- V_O–2H complex near the a-SiO2/a-InGaZnO4 interface in model 2, z = 6.6 Å into amorphous InGaZnO4, with z = 0 at interface 1: HSE (remark: one site in one model; the passivant doesn't stay bonded at the defect; includes a wider rearrangement of the stack; an unsure charge correction; not checked against measurements) binding energy (positive if bound) relative to 2 separate atoms of interstitial H 5.0 Å into the amorphous InGaZnO4 (Fermi level at the CBM of amorphous InGaZnO4) 2.87 eV